First-principles data

* PtCo₄Fe₅ (#123): MACE-MPA-0 (machine-learned potential) bulk modulus B 206 GPa
* SnY₄SbS₂ (#10), biaxial ε∥ = -0.8%, (010) plane: r²SCAN+SOC density of states within about 0.2 eV of the Fermi energy 0.284 states/eV per atom